Computed values

DLPNO-CCSD(T)/CBS//B3LYP-D4 plus ωB97M-V/SMD solvation predicts that Al–N bond cleavage in Al(OH)2(H2O)-NHAl(OH)2(H2O) (a cluster model of AlN) by HF2⁻ in aqueous solution (3 additional explicit H₂O, etchant at 1 mol L⁻¹, path starting with binding of the new group at the metal center) (remark: this method missed its lab check; includes the metal's uptake of water; the metal may hold too few waters; forms with a further bridge, which can be much lower, were left out) has a Gibbs energy of the first transition state relative to the separated reactants (Al-F forms, 25 °C) of 26.0 kJ/mol and a Gibbs energy of the second transition state relative to the separated reactants (Al-F forms, 25 °C) of -17.8 kJ/mol.
ωB97M-V/SMD//B3LYP-D4 gives the reaction of H3PO4 with Zr(OH)3–OZr(OH)3 (model compound for ZrO2) that cleaves the Zr–O linkage in aqueous solution (no explicit water beyond the model, etchant concentration 1 mol·L⁻¹, initial binding of the new group at the metal) (remark: this method missed its lab check; in ωB97M-V/SMD it lies below a neighboring minimum, so is no barrier from that side; includes the metal's uptake of water; the metal may hold too few waters; forms with a further bridge, which can be much lower, were left out) a Gibbs energy of the first transition state relative to the separated reactants (Zr-O forms, 25 °C) of -22.6 kJ/mol and a Gibbs energy of the second transition state relative to the separated reactants (H transfer, 25 °C) of -29.3 kJ/mol.
r2SCAN-D4/SMD//B3LYP-D4 predicts that the aqueous-phase reaction in which the HO2⁻ anion oxidizes the Si-H bond of a SiH(SiH3)F-H cluster used to model silicon (stepwise oxidative pathway, 1 M etchant, 3 added explicit waters) (remark: this method missed its lab check; no saddle was found, so a constrained structure stands in for it) has a Gibbs energy of the first transition state relative to the separated reactants (Si-O forms, 25 °C) of 18.2 kJ/mol.
r2SCAN-D4/SMD//B3LYP-D4 predicts that B-O bond breaking by aqueous HF etchant in a B(OH)2-OSi(OH)3 cluster model of BSG (borosilicate glass) (without additional explicit water molecules, etchant 1 mol L⁻¹, associative route) (remark: this method missed its lab check; in ωB97M-V/SMD it lies below a neighboring minimum, so is no barrier from that side) has a Gibbs energy of the first transition state relative to the separated reactants (B-F forms and H transfer, 25 °C) of 58.7 kJ/mol.
ωB97M-V/C-PCM//B3LYP-D4 gives the aqueous cleavage of the Si-O bond of SiH2(SiH3)-OH (a cluster model of silicon) by acid hydrolysis with H3O⁺ (extra explicit waters: 3, etchant: 1 M, mechanism: associative) (remark: this method missed its lab check; in ωB97M-V/SMD it lies below a neighboring minimum, so is no barrier from that side; probably too high, as the hydronium must stay beside the bond) a Gibbs energy of the first transition state relative to the separated reactants (Si-O forms and H transfer, 25 °C) of 38.3 kJ/mol and a Gibbs energy of the second transition state relative to the separated reactants (Si-O breaks and H transfer, 25 °C) of 45.4 kJ/mol.
r2SCAN-D4/SMD//B3LYP-D4 gives W–O bond cleavage in WO2(OH)-OWO2OH (a cluster model of WO3) by HF2⁻ in aqueous solution (1 explicit waters added, 1 mol/L etchant, incoming group attaches to the metal first) (remark: this method missed its lab check; the vibrations don't confirm a saddle; includes the metal's uptake of water; the metal may hold too few waters; with so few waters the separated reactants lie too high, so the etchant seems too reactive; forms with a further bridge, which can be much lower, were left out) a Gibbs energy of the first transition state relative to the separated reactants (W-F forms and H transfer, 25 °C) of -20.9 kJ/mol.
LC-ωPBE-D3(BJ)/SMD//B3LYP-D4 gives the aqueous oxidation of the Si-Sb bond of SiH2(OH)-SbH2 (a cluster model of antimony-doped silicon) by peracetic acid (stepwise oxidative pathway, 1 M etchant, 3 added explicit waters) (remark: this method missed its lab check; in ωB97M-V/SMD it lies below a neighboring minimum, so is no barrier from that side) a Gibbs energy of the first transition state relative to the separated reactants (Si-O forms and H transfer, 25 °C) of 74.2 kJ/mol.
ωB97M-V/SMD//B3LYP-D4 gives the aqueous cleavage of the Ge-O bond of Ge(GeH3)3-OH (a cluster model of germanium) by HF2⁻ (extra explicit waters: 3, etchant: 1 M, mechanism: associative) (remark: this method missed its lab check; no saddle was found, so a constrained structure stands in for it; in ωB97M-V/SMD it lies below a neighboring minimum, so is no barrier from that side) a Gibbs energy of the first transition state relative to the separated reactants (Ge-F forms, 25 °C) of 37.1 kJ/mol.
LC-ωPBE-D3(BJ)/SMD//B3LYP-D4 predicts that the aqueous cleavage of the Si-H bond of SiF3-H by OH⁻ with N(CH3)4⁺ (3 further explicit waters, etchant at 1 mol/L, its parts already together, associative path) (remark: this method missed its lab check; no saddle was found, so a constrained structure stands in for it) has a Gibbs energy of the first transition state relative to the separated reactants (Si-O forms, 25 °C) of 28.4 kJ/mol.
r2SCAN-D4/SMD//B3LYP-D4 gives the aqueous cleavage of the Ge-Ge bond of GeH2(GeH3)-GeH3 (a cluster model of germanium) by F⁻ (1 further explicit water, etchant at 1 mol/L, direct path with no adduct) (remark: this method missed its lab check; no saddle was found, so a constrained structure stands in for it; in ωB97M-V/SMD it lies below a neighboring minimum, so is no barrier from that side; with so few waters the separated reactants lie too high, so the etchant seems too reactive) a Gibbs energy of the first transition state relative to the separated reactants (Ge-F forms and Ge-Ge breaks, 25 °C) of 96.3 kJ/mol.
ωB97M-V/C-PCM//B3LYP-D4 gives the aqueous cleavage of the Ta-O bond of TaO(OH)2-OTaO(OH)2 (a cluster model of Ta2O5) by H3PO4 (1 further explicit water, etchant at 1 mol/L, a path on which the metal first binds the new group) (remark: this method missed its lab check; in ωB97M-V/SMD it lies below a neighboring minimum, so is no barrier from that side; includes the metal's uptake of water; the metal may hold too few waters; forms with a further bridge, which can be much lower, were left out) a Gibbs energy of the first transition state relative to the separated reactants (Ta-O forms, 25 °C) of -67.8 kJ/mol.
r2SCAN-D4/SMD//B3LYP-D4 gives HF-induced splitting of HfF3-OHf(OH)3 (HfO2 model cluster) at its Hf–O bond with H3O⁺ as co-reactant under aqueous conditions (3 additional explicit water molecules, 1 M preassociated etchant, incoming ligand binds to the metal first) (remark: this method missed its lab check; includes the metal's uptake of water; the metal may hold too few waters; forms with a further bridge, which can be much lower, were left out) a Gibbs energy of the first transition state relative to the separated reactants (Hf-F forms, 25 °C) of -112.7 kJ/mol, a Gibbs energy of the intermediate relative to the separated reactants (with the bond whole and a new group other than water on the metal, 25 °C) of -183.9 kJ/mol, a Gibbs energy of the second transition state relative to the separated reactants (Hf-O breaks, 25 °C) of -140.4 kJ/mol and a Gibbs energy of the product complex relative to the separated reactants (25 °C) of -177.4 kJ/mol.
PBE0-D3(BJ)/SMD//B3LYP-D4 predicts that Si–Si bond scission by aqueous OH⁻ in SiF3-Si(SiH3)(GeH3)2 (SiGe cluster model) (extra explicit waters: 3, etchant: 1 M, mechanism: associative) (remark: this method missed its lab check; no saddle was found, so a constrained structure stands in for it) has a Gibbs energy of the first transition state relative to the separated reactants (Si-O forms and H transfer, 25 °C) of 40.3 kJ/mol.
LC-ωPBE-D3(BJ)/SMD//B3LYP-D4 predicts that HF2⁻-mediated Ta–O bond breaking with NH4⁺ participation in the Ta2O5 model compound TaO(OH)2-OTaO(OH)2 in water (3 additional explicit water molecules, 1 M preassociated etchant, incoming ligand binds to the metal first) (remark: this method missed its lab check; in ωB97M-V/SMD it lies below a neighboring minimum, so is no barrier from that side; includes the metal's uptake of water; the metal may hold too few waters; forms with a further bridge, which can be much lower, were left out) has a Gibbs energy of the first transition state relative to the separated reactants (Ta-F forms and H transfer, 25 °C) of -72.2 kJ/mol.
ωB97M-V/SMD//B3LYP-D4 gives Si(SiH3)F2-H + H3O⁺ (aq), acid hydrolysis of the Si-H bond (Si cluster) (extra explicit waters: 3, etchant: 1 M, mechanism: associative) (remark: this method missed its lab check; no saddle was found, so a constrained structure stands in for it; probably too high, as the hydronium must stay beside the bond) a Gibbs energy of the first transition state relative to the separated reactants (Si-O forms, 25 °C) of 53.4 kJ/mol.
PBE0-D3(BJ)/SMD//B3LYP-D4 predicts that the aqueous cleavage of the Ge-Si bond of Ge(SiH3)(OH)F-SiH3 (a cluster model of SiGe) by water (3 further explicit waters, in pure water, associative path) (remark: this method missed its lab check; in ωB97M-V/SMD it lies below a neighboring minimum, so is no barrier from that side) has a Gibbs energy of the first transition state relative to the separated reactants (Ge-O forms and 2 H transfers, 25 °C) of 54.0 kJ/mol and a Gibbs energy of the third transition state relative to the separated reactants (2 H transfers, 25 °C) of 138.4 kJ/mol.